compound	space group	case	theory	remark	result
Ta(CH3)3Cl2 + NH2 → Ta(CH2)(CH3)2Cl2 + NH3 (abstraction, gas phase)	-	-	transition-state theory with Eckart tunneling on r2SCAN-D4//ωB97X-D3(BJ)	not checked against measurements	log10 k_HPL at 100 °C (k in cm³/molecule/s) -14.9; log10 k_HPL at 200 °C (k in cm³/molecule/s) -14.6; log10 k_HPL at 300 °C (k in cm³/molecule/s) -14.3; log10 k_HPL at 400 °C (k in cm³/molecule/s) -14.1
monoclinic zirconium(IV) oxide	P21/c, monoclinic	pair made of Si at the Zr position and F at the O position (Si_{Zr}–F_{O}), charge 0, spin 1/2, on the O site with 4 Zr at a mean 2.21 Å, about C1 symmetry, nucleus: O with 3 Zr at 2.07 to 2.15 Å, 2.85 Å from the atom with the most spin	r2SCAN on HSE06 geometries	this charge is never the stable one	¹⁷O quadrupole coupling constant -1.04 MHz; N↑ − N↓ in the atom's Voronoi cell 0.033 electrons
transition state of the gas-phase reaction MoCp2 + Si(NH2)(OSiH3)3 → MoH(NHSi(OSiH3)3)Cp2	-	triplet path; second reactant: a molecular model of an amino group on oxide; surface modeled: silicon oxynitride	ωB97X-D3(BJ)	-	imaginary-mode wavenumber (magnitude) 1277 cm⁻¹; Σq_Hirshfeld (atoms of reactant 1) 0.18 e; net spin population on the first reactant fragment 1.87
the reaction Si2H6* → 2 SiH3* on Si-terminated tetragonal MoSi2(112) precovered with 4.8 Cl per nm²	-	1.24 nm² cell	rev-vdW-DF2	this method missed its lab check on clean surfaces' barriers; the surface itself rearranges; the layer rearranges into a higher form than its reference, and a lower one may exist; DFT didn't follow the whole path; further bonds break past the saddle	barrier height from the adsorbed reactant to the transition state 0.88 eV; reverse activation energy relative to the separately adsorbed products 1.24 eV; transition-state energy relative to the gas-phase reactant 0.55 eV; transition-state destabilization relative to the clean surface, both energies referenced to the gas (positive = less stable) 0.38 eV
amorphous HfO2 with 6.7 OH per nm²	-	Hf atom (in C12H33HfN4; bonded to 4 N, and to 2 O of the surface) of reacted Hf(NEtMe)4 (turned into C12H33HfN4 (with H from the slab, on O)), coverage 0.42 per nm²	HSE06 ΔSCF on r2SCAN+rVV10 geometries	its lab check passed, but had no case like this; one small patch, and a learned potential made the glass; its calibration, in a metal, may not carry over; other products may be lower; less sure for a transition metal in a compound	binding energy E_b of the hafnium 4f7/2 level with respect to the vacuum level of the surface without adsorbates (calibrated to one measured line) 19.72 eV
amorphous In-Ga-Zn oxide (In:Ga:Zn = 2:1:2)	-	metal with a share of the trapped electrons at interstitial H (charge -1; with two electrons trapped on metals)	HSE06 ΔSCF on r2SCAN geometries	not checked against measurements; a learned potential made the glass; without the cell's charged background, about 0.2 eV higher per unit of positive charge; some sites may ionize in a larger cell; most sites include a lasting rearrangement of the glass; most sites are probably less stable than at charge +1	mean Ga 2p core-level binding-energy shift over 4 Ga sites (relative to the Ga mean in the defect-free film) -0.42 eV; lowest Ga 2p binding energy shift among 4 Ga sites with respect to the Ga average in the defect-free film -0.85 eV; E_b(Ga 2p, highest of 4 Ga sites) − E_b(Ga 2p, defect-free film mean) -0.19 eV
PF3/NiSi(010) (Ni/Si-terminated, axis convention b < a < c)	-	-	detailed balance with unit sticking on RPBE//rev-vdW-DF2	the same calculation in rev-vdW-DF2 missed its lab check on binding energies	common logarithm of the desorption rate coefficient k_des in s⁻¹ at 200 °C 12.1; common logarithm of the desorption rate coefficient k_des in s⁻¹ at 300 °C 12.8; common logarithm of the desorption rate coefficient k_des in s⁻¹ at 400 °C 13.2
tetragonal niobium trialuminide	I4/mmm, tetragonal	P bound to the Nb vacancy, P uptake from PH3 with H2 evolution, at a site bordered by 8 Al, counting the cost of creating the vacancy by moving one Nb to its elemental phase	RPBE on rescaled r2SCAN geometries	not checked against measurements	solution energy without ZPE correction 2.80 eV; ZPE-corrected solution energy (ZPE from r2SCAN) 2.62 eV
clean GaAs(110)	-	band of the Ga-Cl stretch of Cl bonded to Ga (one mode per cell) at the reacting site after the step MoO2Cl2 → MoO2Cl* + Cl*, cell area 1.4 nm²	r2SCAN+rVV10	not checked against measurements; the product may have lower forms	per-cell infrared absorption intensity for light polarized normal to the surface 6.5 km/mol
I-covered InP(110) at a coverage of 10.9 I atoms/nm², starting from the clean surface	-	1.47 nm² surface cell	r2SCAN+rVV10	a rebuilt layer, which a real surface needn't reach	average Bader charge, before surface modification, on surface In atoms that receive 1 added I 0.93 e; post-modification mean Bader charge of surface In bound to 1 added I 1.01 e; mean d(In–P) of intact back bonds, pre-modification, surface In receiving 1 added I 2.563 Å; post-modification average In–P back-bond distance (unbroken bonds) at surface In sites with 1 added I 2.588 Å
(0001)-oriented AlN with OH (θ = 0.75) and H2O (θ = 0.25) preadsorbed on separate top Al atoms, plus HF adsorbed at an areal density of 8.0 × 10¹⁴ cm⁻²	-	1.00 nm² surface cell	r2SCAN+rVV10	a rebuilt layer, which a real surface needn't reach; from a provisional projection; the polar slab has an unscreened field; the starting surface has a lower form	initial-state average ICOHP of the back bonds to N left unbroken, for surface Al that gains 1 added F neighbors -5.79 eV; bond-averaged ICOHP for intact back bonds from surface Al with 1 added F to neighboring N, after modification -5.51 eV
solution-phase equilibrium [Sc(C3H3O4)(H2O)5]²⁺ ⇌ [Sc(C3H2O4)(H2O)4]⁺ + H⁺ + H2O (solvent: water)	-	ligand, in any protonation state: malonate	r2SCAN-D4/SMD//B3LYP-D4 with no outer waters and a literature proton hydration energy	the same calculation in ωB97M-V/SMD missed its lab check; the method's mean absolute error on like measurements is 4.0 log units	acid ionization constant (pK_a) at 25 °C -2.1
NbC	Fm-3m	Zn migration by the interstitial mechanism	RPBE on r2SCAN geometries	not checked against measurements; the ideal crystal is unstable in this method	3D migration barrier 2.07 eV; formation energy of the highest transition state for Zn migration, referenced to bulk Zn 9.16 eV
HF2⁻-mediated Si–N bond scission in the SiCN model cluster SiF3-NHCH3 in water	-	3 additional explicit water molecules, 1 M etchant, associative mechanism	PBE0-D3(BJ)/SMD//B3LYP-D4	this method missed its lab check	Gibbs free energy of the fourth transition state (Si-N bond cleavage) relative to the separated reactants at 25 °C -39.9 kJ mol⁻¹; Gibbs free energy of the product complex relative to the separated reactants at 25 °C -95.5 kJ mol⁻¹
CuAu-I ordered InGaAs2	P-4m2, tetragonal	pair made of an interstitial H atom and S at the As position (H_{i}–S_{As}), chemically ordered alloy, most stable configuration at every charge state	HSE06	not checked against measurements	P_min (q = 0), lowest principal value of the elastic dipole tensor P_ij (P > 0 for expansion) 0.0 eV; second-largest principal component of the elastic dipole tensor for charge state 0 (positive if the defect expands the lattice) 0.1 eV; largest principal value of the elastic dipole tensor in charge state 0 (positive for lattice expansion) 5.4 eV
antipolar Pbca polymorph of ZrO2 co-substituted with yttrium (12.5% of metal sites) and germanium (6.25% of metal sites) and compensated by oxygen vacancies (3.12% of oxygen sites)	-	zero pressure, one Zr26Y4Ge2O62 SQS	r2SCAN+rVV10	not checked against measurements	shortest edge length of the pseudo-cubic unit cell 5.087 Å; intermediate pseudocubic lattice constant 5.115 Å; maximum pseudocubic lattice parameter 5.249 Å